amorphous Ga$_2$O$_3$, Ga atom (bonded to 5 O; 3.89 Å from the defect) at an O vacancy (charge 0; the missing O was bonded to 3 Ga; nearest metals Ga at 1.2 Å, Ga at 1.9 Å, Ga at 2.5 Å, Ga at 3.3 Å and Ga at 3.4 Å); LAK on r2SCAN geometries (remark: such values missed their lab check; a learned potential made the glass; includes a lasting rearrangement of the glass); quadrupole coupling C_Q of ⁷¹Ga -9.3 MHz
reaction Mo((CH3)3CN)2(N(CH3)2)2* → Mo(CH3C(CH2)(CH3)N)((CH3)3CN)(N(CH3)2)2* + H* on Mo(110) precovered with 9.1 NH per nm², surface cell area 1.75 nm²; harmonic transition-state theory on optB88-vdW//rev-vdW-DF2 (remark: the same calculation in rev-vdW-DF2 missed its lab check on clean surfaces' barriers; the layer rearranges into a higher form than its reference, and a lower one may exist; getting through the layer probably has a higher barrier; may be too fast, as any rise to the separated fragments isn't counted); log10 of the reaction probability per collision from the gas (300 °C, if the layer doesn't block it) -7.2
gas-phase dissociative electron attachment e⁻ + AsH(OMe) → As(OMe) + H⁻; B2GP-PLYP-D3(BJ)//ωB97X-D3(BJ) (remark: not checked against measurements); thermochemical threshold energy at 0 K 2.25 eV
aqueous equilibrium [Ce(H2O)9]⁴⁺ + NH3 ⇌ [Ce(NH3)(H2O)8]⁴⁺ + H2O; ωB97M-V/SMD//B3LYP-D4 with no outer waters (remark: this method missed its lab check; the method's mean absolute error on like measurements is 8.1 log units); log10 of the binding constant at 25 °C 2.8; standard Gibbs energy of reaction at 25 °C -15.9 kJ/mol
the gas-phase ion-pair formation e⁻ + SF2Cl → SFCl⁺ + F⁻ + e⁻; r2SCAN-D4//ωB97X-D3(BJ) (remark: not checked against measurements); thermochemical threshold energy at 0 K 8.67 eV
gas-phase reaction SrI2 → SrI + I; ωB97M-V//PBE0-D3(BJ) (remark: not checked against measurements); bond dissociation enthalpy at 298 K 347.8 kJ/mol; Gibbs energy of reaction at 298 K and 1 bar 314 kJ/mol; Gibbs energy of reaction at 500 K and 1 bar 289 kJ/mol; Gibbs energy of reaction at 700 K and 1 bar 263 kJ/mol
gas-phase reaction ZrCp(NH2)3 → ZrCp(NH2)2 + NH2; PBE0-D3(BJ); Zr-N distance to the leaving ligand in the reactant 2.055 Å; total Wiberg-Mayer bond order to the leaving ligand 1.03; relaxed force constant of the bond that breaks 281 N/m; Bader charge on the leaving ligand in the reactant -0.62 e; electronic dissociation energy to unrelaxed fragments 435 kJ/mol
amorphous oxide with a metal composition of In:Ga:Zn = 1:3:6, O atom (bonded to 1 In, 1 Ga and 2 Zn at 2.01 to 2.19 Å), non-defective cell, melt-quench realization 2; r2SCAN with semicore states (remark: such values missed their lab check; a learned potential made the glass; the sign means little, as η is near 1); quadrupole coupling C_Q of ¹⁷O 2.70 MHz
a-Si$_3$N$_4$ with 4.3 NH$_2$/nm² and 4.3 NH/nm², reaction N-H* + AlCl3 → N-AlCl2* + HCl, in-plane cell area 1.16 nm², pressure of the gas 10 Pa; transition-state theory on HSE06-D3(BJ)//r2SCAN+rVV10 (remark: r2SCAN+rVV10 missed its lab check on sticking probabilities; its edge-sharing tetrahedra may be unusually reactive; one patch of a glass that a learned potential made; the slab has a lower form); Arrhenius activation energy of the reaction from the adsorbed state (250 °C) 1.13 eV; log10 of the rate constant of the reaction from the adsorbed state in s⁻¹ (250 °C) 1.5; log10 of the reaction probability per collision (250 °C) 0.0
bixbyite In2O3 [Ia-3], interstitial N, charge 0, spin 1/2, about C1 symmetry, nucleus: O with 4 In at 2.14 to 2.25 Å, 2.78 Å from the atom with the most spin; DFT-HSE06; principal ¹⁷O hyperfine value (smallest in size) -3.14 MHz; principal ¹⁷O hyperfine value (middle in size) -3.44 MHz; principal ¹⁷O hyperfine value (largest in size) -13.6 MHz; core-polarization part of the isotropic ¹⁷O hyperfine coupling 2.48 MHz
formation of [Au(NH$_3$)$_3$(H$_2$O)]³⁺ from [Au(NH$_3$)$_2$(H$_2$O)$_2$]³⁺ and NH$_3$ in water with loss of H$_2$O; ωB97M-V/C-PCM//B3LYP-D4 with no outer waters (remark: the same calculation in ωB97M-V/SMD missed its lab check); log10 of the binding constant at 25 °C 19.8
a shorted capacitor of polar (Pca21) Hf0.5Zr0.5O2 (001) between CoAl(110) electrodes, 8 cation planes thick, ordered alloy, CsCl-type CoAl strained to fit the film, abrupt single-domain model, polarization counted from cubic fluorite; r2SCAN+rVV10 (remark: not checked against measurements); lower principal strain of the electrode to fit the film (positive if tensile) -6.9 %; higher principal strain of the electrode to fit the film (positive if tensile) -5.2 %
the gas-phase ion-pair formation e⁻ + Hf(GeH3)Cl3 → HfCl3⁺ + GeH3⁻ + e⁻; B2GP-PLYP-D3(BJ)//ωB97X-D3(BJ) (remark: not checked against measurements); thermochemical threshold energy at 0 K 9.00 eV
amorphous InGaZnO4 (cooled at 270 K/ps), Zn atom (bonded to 4 O; 2.46 Å from the defect) at interstitial H (charge -1; as a hydroxyl; nearest metals Zn at 2.5 Å, In at 2.7 Å, Ga at 2.9 Å, In at 3.0 Å and In at 3.0 Å); HSE06 on r2SCAN geometries (remark: such values missed their lab check; a learned potential made the glass; it may ionize in a larger cell; metals trap two of the electrons, and in HSE06 such forms are almost never as stable as charge +1); quadrupole coupling C_Q of ⁶⁷Zn -20.8 MHz
amorphous In-Ga-Zn oxide (In:Ga:Zn = 5:1:6), O atom (bonded to 4 Zn; 3.57 Å from the defect) at interstitial H (charge -1; as a hydroxyl; nearest metals Zn at 2.4 Å, In at 2.6 Å, In at 2.8 Å, In at 2.9 Å and In at 3.1 Å); DFT-r2SCAN (remark: not checked against measurements; a learned potential made the glass; metals trap two of the electrons, and in HSE06 such forms are almost never as stable as charge +1; includes a lasting rearrangement of the glass; without the cell's charged background, about 0.2 eV higher per unit of positive charge; with the core hole its sign may differ); initial-state O 1s binding-energy shift (relative to its element's mean in the defect-free film) -0.22 eV; initial-state O 1s binding-energy shift (relative to the same atom without the defect) 0.12 eV
amorphous oxide with a metal composition of In:Ga:Zn = 2:3:1, In atom (bonded to 5 O; 3.92 Å from the defect) at an O vacancy holding two H (charge 0; as two H on metals; the missing O was bonded to 2 In, 1 Ga and 1 Zn; nearest metals In at 1.8 Å, Ga at 2.1 Å, Zn at 2.4 Å, In at 2.4 Å and In at 3.4 Å); DFT-r2SCAN (remark: not checked against measurements; a learned potential made the glass; with the core hole its sign may differ); initial-state In 1s binding-energy shift (relative to its element's mean in the defect-free film) 0.29 eV; initial-state In 1s binding-energy shift (relative to the same atom without the defect) 0.04 eV
rutile SnO2 [P42/mnm], vacancy of O next to a vacancy of Sn, charge -1, spin 1/2, about C1 symmetry, nucleus: Sn with 6 O at 2.02 to 2.08 Å, 3.93 Å from the atom with the most spin; DD-PBE0 on HSE06 geometries; net spin on the atom (in its Voronoi cell) 0.000 electrons
H at an interstitial site in amorphous In-Ga-Zn oxide (In:Ga:Zn = 2:1:1 at. ratio), number of atoms: 171, sample index: 2, Fermi level: CBM, reference: ½H$_2$; DFT-HSE06 (remark: a learned potential made the glass; the activation energy is too high, to judge by measurements); lowest formation energy plus long-range migration barrier (charge +1) 0.11 eV
pristine (0001) facet of Ru, ordered monolayer of the phosphonic acid C12H24F3O3P (R-PO(OH)2 → RPO3H* + ½ H2, R = 12,12,12-trifluorododecyl), molecular coverage 4.54 nm⁻², 2 per periodic cell; r2SCAN+rVV10 on rev-vdW-DF2 geometries (remark: not checked against measurements); reaction energy per molecule (from the uncoated surface and the gas, negative if favourable) -3.39 eV; work function of the uncoated surface 5.16 eV
Σ19 (331)[1-10] symmetric tilt grain boundary in fluorite NiSi2; RPBE (remark: not checked against measurements); grain boundary energy 0.537 J/m²
anatase-phase TiO$_2$(101) slab, bare at the start, after O → 2 F replacement at 5.2 O sites per nm², 1.16 nm² surface cell; r2SCAN+rVV10; number of broken back bonds in the cell 0.0
pristine copper (111) substrate, F atom (bonded to 3 Cu of the surface) of adsorbed atomic F, surface coverage 1.14 nm⁻²; RPBE ΔSCF on r2SCAN+rVV10 geometries (remark: its lab check passed, but had no case like this); core-level F 1s binding energy (from the Fermi level, calibrated to one measured line) 683.08 eV
the gas-phase dissociative electron attachment e⁻ + SiH(OMe)2 → Si(OMe)2 + H⁻; CCSD(T)//ωB97X-D3(BJ) (remark: not checked against measurements); thermochemical threshold energy at 0 K 0.96 eV
sinoite (disilicon dinitride oxide), Ru$_{i}$, in the lowest-energy configuration along its migration path; DFT-HSE06 (remark: a rival form or path lies close; not checked against measurements); relaxation volume (charge +1, Fermi level at the valence band top) -0.2 Å³; relaxation volume (charge +1, Fermi level at the conduction band bottom) 9.0 Å³